Simulation summary

zinc-blende GaAs in F-43m, Si on Ga's site next to a vacancy of Ga, charge -1, spin 1/2, about C1 symmetry, nucleus: As with 4 Ga at 2.45 to 2.47 Å, 4.09 Å from the atom with the most spin / HSE06 (remark: the isotropic part lacks core polarization; in a test radical the isotropic part was over 25% off the all-electron value) / ⁷⁵As isotropic hyperfine coupling constant a_iso: 18.9 MHz / b(⁷⁵As) (anisotropic hf term, A∥ = a + 2b): 14.4 MHz